DFT results

TlCuZrTeS₂ (space group Cmcm)
functional: r²SCAN+rVV10
Vzz at the Zr nucleus: 5.12 ×10²¹ V/m²
EFG asymmetry parameter η at the Zr site: 0.29
Zr quadrupolar coupling constant CQ (absolute value): 21.8 MHz
highest zero-field quadrupole resonance frequency of the Zr nuclei: 6.43 MHz
Vzz at the Te nucleus: 6.70 ×10²¹ V/m²
EFG asymmetry parameter η at the Te site: 0.99

Rb₂SrPb₂S₄ (space group C2/m)
functional: r²SCAN+rVV10
V/N: 31.1 Å³ per atom

C10H11N3O4 (space group P-1)
functional: hybrid DFT (HSE06)
calculated minimum vertical gap between the valence and conduction bands: 3.98 eV
calculated band gap including spin-orbit coupling: 3.91 eV

ThNi₂B₂C (space group I4/mmm)
functional: DFT (r2SCAN)
ωp: 5.09 eV
RMS Fermi velocity: 4.60 ×10⁵ m/s
product of resistivity and mean free path: 9.07 ×10⁻¹⁶ Ω m²
smallest principal plasma frequency: 4.45 eV
max. plasma freq.: 5.38 eV
ρ × λ (best axis): 8.09 ×10⁻¹⁶ Ω m²